We ran r²SCAN on triclinic LiAu14Zn10In3 in P1 and found that its formation energy per atom is -0.23 eV/atom.
We ran r2SCAN+rVV10 on chalcopyrite ZnSnN2 and found that its formation energy per atom is -0.14 eV/atom.
When triclinic Se5S in P1 is calculated with HSE06, the calculated band gap E_g is 2.10 eV.
We ran r²SCAN on a (101) slab of orthorhombic Sm2ReBC in Pnma and found that its WF is 3.10 eV.
We ran r²SCAN on the (110) surface of Ni7PdSi8 in P-1 (no spin) and found that its specific surface energy is 1.85 J/m^2.
We ran r2SCAN, harmonic on orthorhombic Zr in Cmcm and found that its r2SCAN wavenumber of the lowest Γ-point optical phonon (negative when imaginary) is 51 cm-1, its r2SCAN frequency of the highest-lying Γ phonon before the LO-TO correction is 162 cm-1, its r2SCAN frequency of the softest cell-doubling mode (imaginary shown as negative) is 29 cm-1, its frequency of the most unstable phonon mode from r2SCAN (negative, or 0 if all modes are stable) is 0 cm-1, its upper limit of the r2SCAN phonon spectrum is 203 cm-1 and its mean vibrational frequency from the r²SCAN functional is 123 cm-1.
When tetragonal ThSn2O4 in I4/mmm is calculated with r²SCAN, the magnetic moment is 0.00 μB per atom.
When the (001) surface of MoAs2Se in P-1 is calculated with r²SCAN, the specific surface energy is 0.38 J/m^2.
We ran r²SCAN on cubic MgIr2O4 in Fd-3m and found that its atomic volume is 11.6 Å³/atom.
When a (100) slab of orthorhombic Ir2Te3Se3 in Pmn21 is calculated with r2SCAN+rVV10, the IP is 4.96 eV.
When monoclinic LaP5O14 in P21/c is calculated with r²SCAN, the atomic volume is 13.3 Å³/atom.
We ran r²SCAN on hexagonal B2O3 in P63/m and found that its bulk modulus B is 31 GPa. In experiments on B2O3 (amorphous), the bulk modulus is 12.83 GPa (adiabatic, from measured elastic constants, Brillouin scattering).
We ran r2SCAN, harmonic on Cu2HgO4 in I41/a and found that its r2SCAN wavenumber of the lowest Γ-point optical phonon (negative when imaginary) is 91 cm-1, its r2SCAN frequency of the highest-lying Γ phonon before the LO-TO correction is 693 cm-1, its r2SCAN frequency of the softest cell-doubling mode (imaginary shown as negative) is 59 cm-1, its frequency of the most unstable phonon mode from r2SCAN (negative, or 0 if all modes are stable) is 0 cm-1, its upper limit of the r2SCAN phonon spectrum is 693 cm-1 and its mean vibrational frequency from the r²SCAN functional is 344 cm-1.
When a (001) slab of tetragonal Rh2ZnTe in P4/nmm (slab: large) is calculated with r²SCAN, the r2SCAN-calculated hydrogen adsorption energy ΔE_H is -0.29 eV, the *OOH adsorption energy ΔE from r2SCAN is 4.86 eV and the r2SCAN adsorption energy of H relative to that of OOH is -5.15 eV.
When a (10-11) slab of hexagonal Hf7N in P63/mmc is calculated with GGA-PBEsol, the specific surface energy is 2.08 J/m^2.
When tetragonal (CO2)(SO2F2) in P-421m is calculated with HSE06, the calculated band gap E_g is 7.08 eV.
When an isolated O impurity in monoclinic VMoC in P21/c is calculated with r²SCAN, the ΔH_sol(O on C site) is -2.08 eV, the solution energy of O on the C site at saturation is 1.75 eV and the change in supercell volume on replacing one carbon atom with oxygen is -0.6 Å3.
We ran r²SCAN on the (001) surface of RhNb2O6 in P42/mnm and found that its specific surface energy is 0.78 J/m^2.
We ran r2SCAN+rVV10 on MoSeS in P3m1 and found that its decomposition energy (negative if stable) is 11 meV per atom.
We ran r²SCAN on NaLi2Sc5W10Mo2 in P4mm (remark: the magnetic order is undecided) and found that its magnetic moment is 0.00 μB per atom.
We ran r²SCAN on orthorhombic NaBTeO5 in Pna21 and found that its bulk modulus B is 116 GPa.
When tetragonal Y2Mg3Ge3O12 in I41/acd is calculated with r²SCAN, the ρ is 4.83 g/cm³, the decomposition energy (negative if stable) is 7 meV per atom and the cohesive energy per atom is 5.72 eV/atom.
We ran r²SCAN on a (311) slab of cubic Sr2AlNbO6 in Fm-3m and found that its specific surface energy is 1.39 J/m^2.
When cubic HfO2 is calculated with HSE06, the calculated smallest direct band-gap energy E_g,dir is 5.41 eV, the ρ is 10.82 g/cm³ and the decomposition energy (negative if stable) is 76 meV per atom. Experimentally, it has a density of 10.3 g/cm³ (fluorite, high-temperature phase). Experimentally, HfO2 (phase not stated) has a smallest direct gap of 5.9 eV.
When the (100) surface of TaBe in Cmcm is calculated with r²SCAN, the WF is 4.10 eV.
When a neutral B vacancy in NiB36N36 in C2/m is calculated with r2SCAN+rVV10, the ΔM_tot per vacancy is 1 μB.
We ran r²SCAN on tetragonal Re2Fe in I4/mmm and found that its formation energy per atom is 0.06 eV/atom.
We ran the study of a defect (r2SCAN, against HSE06's band edges) on the P_S defect in monoclinic HfZrO2S2 in P21 and found that its ΔE_f of the defect at midgap under optimal growth conditions for its formation is 1.62 eV.
When monoclinic Bi4Hf3S12 in C2/m is calculated with HSE06+D3, the calculated smallest direct band-gap energy E_g,dir is 1.89 eV, the bandgap calculated with spin–orbit coupling (SOC) is 1.28 eV, the ρ is 6.47 g/cm³ and the decomposition energy (negative if stable) is 84 meV per atom.
When trigonal FrAc2SbTe2 in P-3m1 is calculated with r2SCAN+D4, the formation energy per atom is -1.64 eV/atom.
We ran r2SCANh on monoclinic W(AsO3)(AsO4) in C2 and found that its magnetic moment is 0.00 μB per atom.
We ran r²SCAN on trigonal Cs2PbW3O12 in P-3c1 and found that its bulk modulus B is 10 GPa.